Simulation summary

diamond cubic silicon [Fd$\bar{3}$m], complex formed by a Ge substitutional and a Si self-interstitial, charge +1, spin 1/2, about Cs symmetry, nucleus: Si with 3 Si at 2.37 to 2.39 Å and 1 Ge at 2.42 Å, 2.8 Å from the atom with the most spin
functional: r2SCAN on HSE06 geometries
remark: this charge is never the stable one
integrated spin magnetization in the atom's Voronoi volume: 0.013 electrons